Computed values

amorphous HfO₂ with 6.7 OH per 100 Å² of surface, tris(methylcyclopentadienyl)yttrium adsorbed on a full inhibitor layer of (dimethylamino)trimethylsilane (bound by SiMe3(NMe2) + H* → SiC3H9* + C2H7N; 2.5 per nm²), 1.19 nm² supercell / transition-state theory on HSE06-D3(BJ)//r²SCAN+rVV10 (remark: not checked against measurements; one patch of a glass that a learned potential made; with estimated vibrations) / Arrhenius activation energy of molecular desorption (250 °C) 0.90 eV / log10 of the rate constant of molecular desorption in s⁻¹ (150 °C) 7.5 / log10 of the rate constant of molecular desorption in s⁻¹ (250 °C) 9.6 / log10 of the rate constant of molecular desorption in s⁻¹ (350 °C) 10.9